Computed values

Q: What does r2SCAN+rVV10 with HSE06 band edges give for 1L GaTe/Bi(011̄2) (remark: this method failed a lab check: a barrier's change between two contacts, against spectra)?
A: The electron Schottky barrier is 0.515 eV and the hole Schottky barrier is 1.608 eV.

Q: What does HSE06 with spin–orbit coupling give for Al0.0625Ga0.9375As0.4375P0.5625/GaAs0.625P0.375 on GaAs(110)?
A: The ΔE_c (second layer relative to the first layer) is -0.077 eV, the ΔE_v (first layer relative to the second layer) is -0.099 eV, the calculated band gap E_g of the first layer is 1.725 eV and the calculated band gap E_g of the second layer is 1.548 eV.

Q: What does r2SCAN+rVV10 give for P6/mmm AlB2(10-11) on P213 ZrOS(110)?
A: The shortest nearest-neighbour distance across the interface is 1.83 Å and the dipole-induced potential shift at the interface is -0.18 eV.

Q: What does r2SCAN+rVV10 with HSE06 band edges give for a WSi₂(001) contact to CaSO₄(010) (remark: this method failed a lab check: a barrier's change between two metals on one substrate)?
A: The electron Schottky barrier is 3.07 eV and the hole Schottky barrier is 5.15 eV.

Q: What does r2SCAN+rVV10 give for cubic CdS(110) covered by hexagonal Co(0001) (remark: this method failed a lab check: work of separation)?
A: The ideal work of separation is 1.55 J m-2.

Q: What does r2SCAN+rVV10 give for Im-3m Cs(100) on Fm-3m LaP(100)?
A: The shortest nearest-neighbour distance across the interface is 3.77 Å and the dipole-induced potential shift at the interface is -1.38 eV.

Task: estimate the r2SCAN+rVV10 result for Zr₃GeO₈(101) covered by LiNbO₂(0001).
Answer: ideal work of separation 1.90 J m-2, shortest nearest-neighbour distance across the interface 1.88 Å and dipole-induced potential shift at the interface -1.94 eV

Task: estimate the r2SCAN result for GdSi deposited on InP(001).
Answer: interfacial energy γ -0.32 J m-2